Calculated properties

Within r2SCAN, AgIrS2 [P-3m1] (in the NaIrS2 lattice) (remark: without LO-TO splitting) is found to have a top zone-centre optical mode of 327 cm^-1.
Pt4AlGa3Ge4 [P-43m] was studied in PBEsol (remark: without LO-TO splitting), where its top zone-centre optical mode equals 275 cm^-1.
ordered CSi0.5Ge1.5 [Cm] was studied in PBEsol (remark: without LO-TO splitting), where its top zone-centre optical mode equals 966 cm^-1.
Within rev-vdW-DF2, thallium(III) oxychloride [Pmmn] (remark: without LO-TO splitting) is found to have a top zone-centre optical mode of 529 cm^-1.
Within PET-OMat-S (machine-learned potential), TaRuCoMg [F-43m] (remark: without LO-TO splitting) is found to have a top zone-centre optical mode of 330 cm^-1.
Sb4Se3 [R-3m] (at 2 gigapascals) was studied in r2SCAN+D3(BJ) (remark: without LO-TO splitting), where its top zone-centre optical mode equals 203 cm^-1.
IrRh2Pt [I-4m2] was studied in SevenNet-l3i5 (machine-learned potential) (remark: without LO-TO splitting), where its top zone-centre optical mode equals 186 cm^-1.
K2Ag2ThS4 [C2/m] (-1.6% axial strain in the [100] direction) was studied in HSE06 (remark: without LO-TO splitting), where its top zone-centre optical mode equals 288 cm^-1.